First-principles data

Within PET-OMat-S (machine-learned potential), Ti5TaRu6 (Cmmm) (-1% biaxial strain in the (100) plane) is found to have an energy relative to the unstrained cell of 3.642 meV/atom and a mean in-plane stress, positive in tension of -3.959 GPa.

Ag2 I6 Te1 (No. 148) was studied in HSE12s, where its computed smallest direct gap equals 2.347 eV.

C1 F2 Sc2 (No. 164) was studied in r²SCAN, where its mean electron effective mass equals 0.63 electron masses.

Cu1 F6 Mn2 (No. 136) was studied in PBE+U, where its largest spin moment on one atom equals 4.630 μB.

Fe1 Rh4 (No. 166) was studied in GGA-PBEsol, where its transverse speed of sound in a polycrystal equals 3.581 km/s and its elastic Debye temperature equals 502.1 K.

Ge1 Sn1 Te3 (No. 162) (-3% biaxial strain in the (0001) plane) was studied in optB88-vdW, where its density of states within about 0.2 eV of the Fermi level equals 0.383 states/eV per atom, its energy relative to the unstrained cell equals 11.81 meV/atom and its mean in-plane stress, positive in tension equals -1.990 GPa.

Hg3 Se1 Sn1 Te3 (No. 160) was studied in GGA-PBEsol, where its formation energy equals -0.16 eV per atom.

Within SOGGA, C1 Hf1 Nb1 Sn1 (No. 164) is found to have a volume of 16.1 Å³ per atom.

Pr1 Rb1 Te2 (No. 166) was studied in PBEsol+U+SOC, where its largest spin moment on one atom equals 1.860 μB and its largest orbital moment on one atom, in size equals 2.364 μB.

Ag1 Au1 Ni1 Pd3 (No. 187) was studied in r²SCAN, where its density equals 12.25 g/cm³, its mean distance to the nearest neighbour equals 2.601 Å, its lattice constant a equals 4.476 Å, its lattice constant c equals 5.334 Å and its mean distance from the Ag site to its 11 nearest neighbours equals 2.772 Å.

Al1 Au1 Cu1 In1 Te4 (No. 82) (+1.6% biaxial strain in the (110) plane) was studied in HSE, where its volume equals 30.9 Å³ per atom.

Within HSE, Ag3 Hf1 Na1 Te4 (No. 215) (+2.4% uniaxial strain along [001], other dimensions held) is found to have a computed smallest direct gap of 2.958 eV, a hole mass (harmonic mean over directions) of 0.533 m_e, an energy relative to the unstrained cell of 3.059 meV/atom and a uniaxial stress, positive in tension of 0.915 GPa.

Within r²SCAN, Pt5 Sn2 (No. 123) is found to have a volume of 17.6 Å³ per atom.

O5 Tl4 W1 (No. 79) was studied in HSE, where its mean electron effective mass equals 0.35 electron masses.

Within r2SCAN0, In4Ga3AlAs8 (P-4m2) is found to have a computed smallest direct gap of 1.690 eV and a median energy of the optical transitions of 5.475 eV.

hcp Rb (No. 194) was studied in LDA (VWN), where its density of states within about 0.2 eV of the Fermi level equals 0.896 states/eV per atom and its mean Fermi velocity equals 6.551 10⁵ m/s.